Relaxed structures from a DFT study of interstitial Ti at the perfect 60° dislocation in Si (Fd-3m)

They can include metastable forms and reference structures, such as a clean host or a free molecule. Learned potentials proposed many of the starting structures, and made any amorphous part.

The defect in the dipole's cell (Si576Ti, charge +2, net moment 2 μB), relaxed in r2SCAN:
577
Lattice="18.2425 -18.9558 -1.0481 21.6862 18.9558 0.6063 0 0 15.3992" pbc="T T T"
Si 23.811 -0.399 -0.188
Si 25.945 0.461 -0.221
Si 17.623 -2.759 -0.064
Si 19.826 -16.199 0.01
Si 22.111 -15.402 0.023
Si 20.047 -6.72 0.05
Si 22.26 -5.925 0.048
Si 15.472 -3.596 0.005
Si 22.098 -3.56 -0.033
Si 24.308 -2.733 -0.02
Si 15.492 -15.421 0.068
Si 15.641 -13.072 0.135
Si 22.275 -13.033 0.072
Si 24.548 -12.272 0.112
Si 17.848 -12.245 0.089
Si 17.892 -9.886 0.106
Si 24.591 -9.877 0.108
Si 20.103 -9.083 0.082
Si 13.498 -6.832 0.144
Si 26.832 -6.657 0.12
Si 15.641 -5.948 0.085
Si 29.047 -3.332 0.111
Si 11.297 -3.176 0.142
Si 13.54 -9.15 0.173
Si 26.847 -9.082 0.168
Si 29.084 -5.776 0.191
Si 11.34 -9.88 0.342
Si 31.611 -2.663 0.283
Si 10.891 -0.928 0.33
Si 32.261 -0.304 0.421
Si 9.128 -6.14 0.481
Si 38.802 -0.424 0.51
Si 34.529 0.421 0.53
Si 6.913 -6.784 0.605
Si 9.144 -3.856 0.59
Si 34.958 2.753 0.727
Si 4.993 -2.746 0.758
Si 30.798 3.836 0.882
Si 33.027 6.769 0.877
Si 5.436 -0.41 0.97
Si 7.71 0.311 1.039
Si 1.151 0.413 0.973
Si 30.812 6.124 1
Si 29.05 0.88 1.085
Si 8.4 2.62 1.134
Si 28.597 9.867 1.14
Si 28.655 3.137 1.344
Si 10.841 3.289 1.342
Si 10.84 5.742 1.296
Si 26.438 6.814 1.334
Si 13.086 9.057 1.313
Si 26.398 9.134 1.307
Si 24.303 13.067 1.349
Si 17.674 5.913 1.432
Si 24.293 5.939 1.393
Si 13.092 6.631 1.359
Si 19.886 6.709 1.43
Si 19.835 9.073 1.4
Si 15.34 9.86 1.375
Si 22.046 9.877 1.375
Si 22.096 12.237 1.396
Si 15.391 12.257 1.373
Si 17.665 13.019 1.414
Si 24.461 15.418 1.421
Si 15.619 2.726 1.494
Si 22.305 2.75 1.539
Si 17.828 3.547 1.513
Si 24.456 3.586 1.47
Si 17.834 15.387 1.466
Si 20.121 16.19 1.478
Si 13.973 -0.455 1.673
Si 20.533 -0.41 1.724
Si 27.153 -0.278 1.731
Si 16.112 0.39 1.661
Si 22.711 0.408 1.73
Si 18.766 -15.395 1.947
Si 18.75 -3.566 1.878
Si 14.374 -2.805 1.923
Si 20.935 -2.757 1.868
Si 16.531 -16.23 1.971
Si 18.934 -13.034 2.003
Si 21.172 -12.236 1.998
Si 21.22 -9.867 2.007
Si 16.797 -9.095 2.036
Si 23.459 -9.08 2.024
Si 16.736 -6.741 2.011
Si 23.416 -6.699 1.986
Si 18.922 -5.926 1.966
Si 25.656 -5.892 2.027
Si 12.361 -3.906 2.047
Si 25.509 -3.509 1.954
Si 27.749 -2.595 1.982
Si 14.581 -12.256 2.068
Si 14.612 -9.92 2.096
Si 27.971 -9.925 2.112
Si 30.226 -6.632 2.132
Si 12.435 -6.188 2.121
Si 32.509 -5.885 2.243
Ti 30.323 -1.648 2.172
Si 10.236 -9.163 2.304
Si 32.672 -3.495 2.287
Si 31.206 0.785 2.257
Si 10.229 -6.863 2.367
Si 35.009 -2.747 2.356
Si 35.53 -0.424 2.438
Si 8.126 -2.949 2.548
Si 37.792 0.389 2.456
Si 5.865 -5.963 2.552
Si 5.941 -3.637 2.652
Si 33.972 3.626 2.674
Si 10.845 -0.896 2.775
Si 31.754 2.998 2.789
Si 34.058 5.957 2.778
Si 2.192 -0.397 2.9
Si 4.48 0.406 2.938
Si 8.568 -0.667 2.96
Si 4.955 2.743 2.996
Si 29.716 6.826 2.973
Si 29.698 9.129 3.036
Si 7.3 3.465 3.061
Si 7.419 5.856 3.094
Si 27.553 6.04 3.236
Si 9.708 6.596 3.198
Si 11.961 9.893 3.22
Si 25.308 9.933 3.225
Si 12.147 2.625 3.322
Si 14.284 5.876 3.305
Si 16.518 6.69 3.344
Si 23.188 6.728 3.317
Si 16.481 9.071 3.308
Si 23.135 9.083 3.294
Si 18.72 9.858 3.325
Si 18.774 12.227 3.336
Si 25.345 12.26 3.26
Si 21.014 13.029 3.331
Si 25.554 2.798 3.412
Si 14.394 3.494 3.384
Si 21.172 3.559 3.445
Si 27.648 3.71 3.368
Si 21.004 5.917 3.361
Si 21.193 15.389 3.391
Si 23.436 16.221 3.373
Si 12.689 0.307 3.502
Si 18.989 2.749 3.46
Si 17.218 -0.421 3.628
Si 19.382 0.402 3.621
Si 23.919 -0.387 3.678
Si 26.088 0.49 3.68
Si 15.483 -3.6 3.85
Si 22.097 -3.554 3.815
Si 17.631 -2.764 3.793
Si 19.826 -16.195 3.862
Si 15.477 -15.424 3.902
Si 22.107 -15.394 3.873
Si 22.274 -13.028 3.922
Si 17.846 -12.248 3.936
Si 20.103 -9.083 3.93
Si 20.048 -6.718 3.896
Si 15.64 -5.954 3.94
Si 22.262 -5.921 3.898
Si 11.22 -2.996 3.855
Si 24.313 -2.734 3.851
Si 15.635 -13.07 3.974
Si 24.546 -12.268 3.96
Si 17.89 -9.887 3.955
Si 24.591 -9.875 3.958
Si 26.848 -9.083 4.019
Si 13.512 -6.87 4.049
Si 26.834 -6.659 3.976
Si 29.093 -5.793 4.032
Si 29.067 -3.36 4.011
Si 13.545 -9.18 4.054
Si 11.338 -9.9 4.199
Si 31.553 -2.654 4.249
Si 32.107 -0.295 4.237
Si 9.137 -6.095 4.318
Si 34.439 0.419 4.32
Si 6.923 -6.757 4.446
Si 9.136 -3.798 4.414
Si 38.814 -0.429 4.371
Si 5.018 -2.747 4.624
Si 34.935 2.745 4.567
Si 33.017 6.748 4.74
Si 1.14 0.419 4.82
Si 30.788 3.798 4.801
Si 5.537 -0.422 4.86
Si 30.801 6.097 4.867
Si 7.88 0.291 4.977
Si 8.434 2.626 4.995
Si 28.6 9.89 4.983
Si 26.426 6.851 5.126
Si 26.395 9.164 5.125
Si 10.856 3.297 5.201
Si 10.846 5.747 5.151
Si 24.295 5.943 5.236
Si 13.096 6.633 5.211
Si 13.088 9.058 5.167
Si 15.342 9.858 5.223
Si 22.047 9.877 5.226
Si 22.098 12.238 5.247
Si 15.394 12.253 5.222
Si 24.309 13.063 5.21
Si 15.608 2.726 5.342
Si 28.707 2.979 5.328
Si 24.446 3.588 5.326
Si 17.671 5.909 5.283
Si 19.884 6.706 5.283
Si 19.835 9.071 5.251
Si 17.667 13.014 5.263
Si 17.844 15.378 5.319
Si 24.476 15.418 5.284
Si 20.125 16.186 5.326
Si 22.298 2.754 5.383
Si 17.824 3.541 5.364
Si 13.841 -0.5 5.496
Si 16.008 0.378 5.497
Si 22.71 0.412 5.548
Si 20.546 -0.412 5.554
Si 18.754 -3.57 5.732
Si 20.937 -2.759 5.719
Si 27.244 -0.319 5.67
Si 16.512 -16.229 5.815
Si 18.755 -15.399 5.795
Si 21.168 -12.24 5.849
Si 23.412 -6.706 5.837
Si 18.929 -5.928 5.817
Si 12.288 -3.737 5.81
Si 25.527 -3.514 5.802
Si 14.376 -2.808 5.761
Si 18.928 -13.039 5.854
Si 14.597 -12.272 5.924
Si 21.216 -9.871 5.857
Si 16.803 -9.093 5.887
Si 23.455 -9.086 5.874
Si 16.745 -6.739 5.862
Si 12.387 -6.061 5.937
Si 25.648 -5.894 5.879
Si 27.771 -2.637 5.863
Si 14.63 -9.946 5.956
Si 27.973 -9.921 5.964
Si 30.226 -6.625 5.992
Si 10.24 -9.142 6.146
Si 32.514 -5.888 6.09
Si 10.221 -6.84 6.207
Si 32.669 -3.499 6.172
Si 35.005 -2.752 6.195
Si 31.366 0.659 6.233
Si 35.47 -0.416 6.256
Si 37.758 0.391 6.287
Si 5.883 -5.959 6.407
Si 8.188 -2.949 6.422
Si 29.088 0.88 6.402
Si 5.985 -3.629 6.516
Si 34.004 3.627 6.537
Si 31.819 2.939 6.647
Si 34.076 5.954 6.633
Si 2.174 -0.394 6.731
Si 4.441 0.417 6.748
Si 4.954 2.748 6.838
Si 29.705 6.854 6.819
Si 8.769 -0.724 6.917
Si 7.3 3.48 6.902
Si 7.418 5.866 6.94
Si 29.7 9.153 6.878
Si 9.708 6.602 7.047
Si 27.567 3.893 7.135
Si 27.501 6.175 7.057
Si 23.141 9.084 7.144
Si 11.962 9.897 7.073
Si 25.326 9.909 7.083
Si 25.363 12.246 7.115
Si 12.15 2.594 7.181
Si 14.391 3.484 7.237
Si 14.281 5.869 7.158
Si 21.012 5.916 7.212
Si 16.515 6.687 7.194
Si 23.197 6.731 7.166
Si 16.479 9.068 7.157
Si 18.717 9.856 7.175
Si 18.772 12.223 7.187
Si 21.01 13.025 7.18
Si 21.187 15.385 7.241
Si 23.423 16.224 7.216
Si 18.992 2.748 7.309
Si 25.555 2.793 7.252
Si 21.177 3.556 7.298
Si 17.216 -0.417 7.443
Si 12.752 0.281 7.425
Si 23.817 -0.402 7.514
Si 19.393 0.401 7.45
Si 25.956 0.443 7.499
Si 17.623 -2.759 7.636
Si 19.825 -16.2 7.711
Si 22.11 -15.402 7.723
Si 20.046 -6.721 7.749
Si 22.258 -5.925 7.748
Si 15.472 -3.595 7.704
Si 22.097 -3.56 7.665
Si 24.305 -2.738 7.688
Si 15.486 -15.429 7.766
Si 15.64 -13.078 7.835
Si 22.275 -13.033 7.772
Si 24.548 -12.271 7.812
Si 17.845 -12.248 7.789
Si 17.891 -9.889 7.806
Si 24.593 -9.876 7.809
Si 20.102 -9.085 7.781
Si 13.499 -6.83 7.844
Si 26.839 -6.652 7.824
Si 15.641 -5.948 7.784
Si 29.087 -3.311 7.84
Si 11.298 -3.175 7.841
Si 13.541 -9.148 7.874
Si 26.849 -9.078 7.868
Si 29.091 -5.763 7.887
Si 11.341 -9.878 8.042
Si 10.891 -0.927 8.03
Si 31.525 -2.625 8.059
Si 32.234 -0.322 8.149
Si 9.128 -6.139 8.181
Si 38.799 -0.424 8.214
Si 34.507 0.403 8.219
Si 6.913 -6.782 8.305
Si 9.144 -3.855 8.29
Si 34.954 2.737 8.429
Si 4.994 -2.746 8.458
Si 30.792 3.846 8.599
Si 33.026 6.773 8.579
Si 5.436 -0.411 8.67
Si 7.71 0.311 8.739
Si 1.148 0.413 8.673
Si 30.811 6.131 8.701
Si 29.043 0.913 8.848
Si 8.4 2.62 8.834
Si 28.596 9.869 8.841
Si 28.638 3.162 9.033
Si 10.841 3.289 9.042
Si 10.84 5.742 8.997
Si 26.435 6.82 9.034
Si 13.087 9.056 9.017
Si 26.396 9.138 9.007
Si 24.304 13.065 9.049
Si 17.675 5.913 9.13
Si 24.293 5.938 9.092
Si 13.093 6.631 9.06
Si 19.886 6.709 9.129
Si 19.836 9.073 9.1
Si 15.342 9.857 9.073
Si 22.047 9.878 9.074
Si 22.097 12.237 9.095
Si 15.394 12.252 9.075
Si 17.666 13.018 9.112
Si 24.462 15.417 9.121
Si 15.62 2.726 9.194
Si 22.304 2.749 9.239
Si 17.828 3.547 9.213
Si 24.453 3.585 9.17
Si 17.84 15.386 9.17
Si 20.124 16.189 9.177
Si 13.973 -0.455 9.373
Si 20.532 -0.412 9.422
Si 27.179 -0.294 9.446
Si 16.112 0.39 9.361
Si 22.708 0.407 9.428
Si 18.76 -15.398 9.646
Si 18.749 -3.567 9.578
Si 25.535 -3.501 9.642
Si 14.374 -2.804 9.623
Si 20.933 -2.759 9.566
Si 16.525 -16.235 9.67
Si 18.931 -13.037 9.703
Si 21.169 -12.238 9.697
Si 21.219 -9.87 9.706
Si 16.796 -9.096 9.736
Si 23.456 -9.081 9.723
Si 16.736 -6.742 9.71
Si 23.416 -6.702 9.685
Si 18.921 -5.927 9.666
Si 25.649 -5.885 9.723
Si 12.361 -3.905 9.747
Si 27.774 -2.608 9.697
Si 14.578 -12.259 9.766
Si 14.612 -9.922 9.795
Si 27.972 -9.923 9.812
Si 30.226 -6.622 9.836
Si 12.435 -6.187 9.821
Si 32.515 -5.883 9.942
Si 10.237 -9.16 10.004
Si 32.643 -3.498 9.978
Si 34.989 -2.758 10.048
Si 31.166 0.716 9.963
Si 10.23 -6.861 10.067
Si 35.507 -0.429 10.137
Si 8.126 -2.949 10.249
Si 37.775 0.384 10.156
Si 5.865 -5.963 10.253
Si 5.94 -3.637 10.353
Si 33.958 3.619 10.367
Si 10.846 -0.895 10.475
Si 31.755 2.937 10.461
Si 34.059 5.948 10.474
Si 2.19 -0.398 10.601
Si 4.478 0.406 10.638
Si 8.568 -0.667 10.66
Si 4.954 2.743 10.696
Si 29.716 6.83 10.675
Si 29.698 9.132 10.737
Si 7.3 3.465 10.761
Si 7.419 5.856 10.794
Si 27.549 6.053 10.938
Si 9.708 6.597 10.898
Si 11.96 9.899 10.921
Si 25.309 9.932 10.928
Si 12.148 2.625 11.022
Si 14.284 5.876 11.006
Si 16.519 6.69 11.043
Si 23.188 6.73 11.015
Si 16.482 9.07 11.007
Si 23.135 9.084 10.993
Si 18.72 9.858 11.025
Si 18.774 12.227 11.036
Si 25.345 12.259 10.962
Si 21.015 13.029 11.03
Si 25.553 2.801 11.11
Si 14.394 3.494 11.084
Si 21.172 3.559 11.144
Si 27.641 3.729 11.06
Si 21.004 5.918 11.061
Si 21.195 15.389 11.092
Si 23.437 16.22 11.073
Si 12.69 0.307 11.202
Si 18.988 2.75 11.16
Si 17.218 -0.422 11.328
Si 19.381 0.402 11.319
Si 23.915 -0.39 11.375
Si 26.078 0.492 11.366
Si 15.484 -3.6 11.55
Si 22.1 -3.555 11.511
Si 17.632 -2.764 11.493
Si 24.313 -2.738 11.533
Si 19.824 -16.196 11.562
Si 15.471 -15.428 11.601
Si 22.106 -15.394 11.572
Si 22.273 -13.028 11.621
Si 17.843 -12.25 11.636
Si 20.101 -9.084 11.629
Si 20.047 -6.719 11.595
Si 15.64 -5.954 11.64
Si 22.26 -5.922 11.595
Si 11.22 -2.995 11.555
Si 15.633 -13.074 11.672
Si 24.546 -12.267 11.659
Si 17.89 -9.889 11.654
Si 24.591 -9.875 11.656
Si 26.846 -9.078 11.716
Si 13.512 -6.87 11.748
Si 26.834 -6.653 11.669
Si 29.083 -5.765 11.73
Si 29.068 -3.316 11.679
Si 13.545 -9.18 11.752
Si 11.339 -9.901 11.897
Si 31.49 -2.632 11.869
Si 32.07 -0.303 11.893
Si 9.137 -6.095 12.018
Si 34.409 0.414 12.021
Si 6.923 -6.757 12.147
Si 9.136 -3.797 12.115
Si 38.806 -0.428 12.07
Si 5.017 -2.747 12.324
Si 34.929 2.738 12.256
Si 33.018 6.747 12.435
Si 1.134 0.419 12.52
Si 30.807 3.788 12.467
Si 5.537 -0.422 12.56
Si 30.804 6.086 12.561
Si 7.88 0.291 12.676
Si 8.433 2.627 12.695
Si 28.6 9.89 12.684
Si 26.428 6.851 12.834
Si 26.396 9.164 12.83
Si 10.856 3.298 12.9
Si 10.846 5.747 12.85
Si 24.294 5.949 12.936
Si 13.096 6.635 12.911
Si 13.086 9.06 12.865
Si 15.343 9.855 12.924
Si 22.047 9.878 12.926
Si 15.394 12.247 12.918
Si 22.098 12.239 12.948
Si 24.308 13.063 12.911
Si 15.608 2.726 13.042
Si 28.719 2.99 13.007
Si 24.444 3.596 13.02
Si 17.671 5.909 12.983
Si 19.884 6.706 12.983
Si 19.835 9.072 12.952
Si 17.666 13.015 12.964
Si 17.842 15.381 13.01
Si 24.475 15.418 12.985
Si 20.123 16.186 13.025
Si 22.298 2.756 13.082
Si 17.824 3.541 13.064
Si 13.841 -0.501 13.196
Si 16.008 0.378 13.196
Si 22.707 0.413 13.242
Si 20.544 -0.412 13.254
Si 18.756 -3.57 13.432
Si 20.94 -2.759 13.416
Si 27.228 -0.316 13.356
Si 16.509 -16.228 13.513
Si 18.753 -15.4 13.495
Si 21.167 -12.241 13.548
Si 23.411 -6.707 13.534
Si 18.93 -5.928 13.516
Si 12.289 -3.737 13.509
Si 25.521 -3.514 13.49
Si 14.376 -2.808 13.461
Si 27.757 -2.632 13.545
Si 18.927 -13.039 13.553
Si 14.597 -12.273 13.621
Si 21.216 -9.872 13.556
Si 16.803 -9.094 13.586
Si 23.454 -9.087 13.573
Si 16.745 -6.739 13.561
Si 12.387 -6.062 13.637
Si 25.645 -5.895 13.573
Si 14.63 -9.947 13.655
Si 27.972 -9.919 13.66
Si 30.219 -6.616 13.682
Si 10.24 -9.144 13.844
Si 32.512 -5.891 13.786
Si 32.671 -3.505 13.756
Si 10.221 -6.841 13.906
Si 35.004 -2.748 13.889
Si 35.46 -0.409 13.949
Si 31.369 0.654 13.902
Si 37.752 0.392 13.99
Si 29.089 0.878 14.047
Si 5.882 -5.958 14.108
Si 8.187 -2.949 14.122
Si 5.984 -3.629 14.216
Si 34.006 3.627 14.228
Si 31.822 2.931 14.326
Si 34.076 5.953 14.328
Si 2.173 -0.394 14.43
Si 4.441 0.418 14.447
Si 4.954 2.749 14.537
Si 29.71 6.848 14.513
Si 8.769 -0.724 14.617
Si 7.3 3.48 14.601
Si 7.418 5.866 14.639
Si 29.702 9.148 14.578
Si 9.707 6.603 14.746
Si 27.586 3.877 14.835
Si 27.508 6.164 14.762
Si 23.14 9.085 14.844
Si 11.959 9.903 14.771
Si 25.326 9.909 14.785
Si 25.363 12.247 14.816
Si 12.15 2.594 14.88
Si 25.554 2.807 14.946
Si 14.391 3.484 14.937
Si 14.281 5.869 14.857
Si 21.012 5.916 14.912
Si 16.514 6.687 14.895
Si 23.196 6.732 14.867
Si 16.478 9.068 14.859
Si 18.716 9.856 14.875
Si 18.77 12.224 14.886
Si 21.009 13.026 14.881
Si 21.184 15.386 14.94
Si 23.421 16.224 14.916
Si 18.992 2.749 15.009
Si 21.177 3.556 14.997
Si 17.216 -0.417 15.144
Si 12.752 0.281 15.124
Si 19.393 0.401 15.15
